Simulation summary

Within GGA-PBEsol, the (001) surface plane of PbF2 [P41212] (film 12.1 angstroms in thickness) is found to have an ionization energy of 6.46 eV.

The (11-20) surface plane of Al2PAs [P3m1] (film 9.8 angstroms in thickness) was studied in GGA-PBEsol, where its ionization energy equals 5.60 eV.